We ran DFT (r2SCAN) on the S impurity occupying Si site 1 in layer 1 of an amorphous Ti₀.₅₀(Si,Ge)0.50 contact to Si₀.₅Ge₀.₅ (1 Ge and 3 Si neighbors, wide sample 6) and found that its dopant-induced volume change is 0.596 Å3, its energy retained once the dopant has been removed is 0.00080 eV and its unrecovered volume change after removing the dopant (magnitude) is 0.15 Å3.